Simulation summary

Ti diffusion along the Σ3 (111)[1-10] symmetric tilt grain boundary in fcc Cu
functional: r2SCAN meta-GGA
remark: this method missed its lab check
segregation energy relative to the most stable site in bulk Cu (negative = favourable): 0.02 eV